Calculated properties

Ir7Fe [#225], at 5 GPa
functional: DFT-HSE06
remark: not the ground state
spin polarization near EF: -3.92 %
highest spin magnetic moment among all atomic sites: 3.724 Bohr magnetons

GaCo2Sc3 [#123]
functional: DFT-PBEsol
remark: doubtful
spin polarization near EF: 27.23 %